First-principles data

According to r2SCAN, La2PdGe2 in I4_1md has a calculated VBM–CBM gap of 0.00 eV.
At the HSE06 level, CrMoN2 in P-1 shows a calculated VBM–CBM gap of 0.61 eV.
At the HSE06 level, double perovskite Ba2LuTaO6 (NM calculation) shows a calculated direct band gap of 5.07 eV and a density ρ of 8.19 g/cm³.
According to r2SCAN+rVV10, Ga5BiP4 in P-3m1 has a density ρ of 5.61 g/cm³, an E_compound − E_competing phases of 231 meV/atom, an E_coh of 3.37 eV/atom and a density of states at the Fermi level of 0.16 per eV per atom.
According to HSE06, Ba2La2MgIr2O12 in R-3 has a calculated VBM–CBM gap of 2.10 eV.
At the r2SCAN+U level, Ni2V2O7 in P2_1/c shows a formation energy of -1.99 eV/atom.
According to PBEsol, MgCoN in P4_2/mmc has a B_0 of 128 GPa.
At the r2SCAN level, Cs6BaCl8 in Fm-3m shows a density ρ of 2.96 g/cm³, an E_compound − E_competing phases of 21 meV/atom and an E_coh of 3.47 eV/atom.
At the r2SCAN level, Ca3AlSb3 in Pnma shows a formation energy of -1.02 eV/atom.
According to r2SCAN, delafossite YCuO2 in R-3m (species: O2, start: crystal) has a relative mass taken up as O2 in the first step of 4.3 %.
At the r2SCAN level, GaGeAs2 in Cm shows a volume per atom of 25.6 Å³ per atom.
According to r2SCAN, Zn3In2N4 in P3m1 has a formation energy of -0.05 eV/atom.